Q: What does r²SCAN give for Y2Mg2Fe (space group I4/mmm)?
A: The mean Bader effective charge Q_B of Y is 1.22 e, the mean Bader effective charge Q_B of Mg is -0.35 e and the mean Bader effective charge Q_B of Fe is -1.74 e.